First-principles data

Calculations on Au on Zn's site in MgZnSe2 (P-4m2) (an ordered alloy) with HSE06 yield a distance between Au and its nearest neighbor Se in the +1 charge state of 2.51 angstrom, an Au off-site displacement, q = +1 of 0.17 angstrom, a distance between Au and its nearest neighbor Se in the -1 charge state of 2.50 angstrom and an Au off-site displacement, q = -1 of 0.48 angstrom.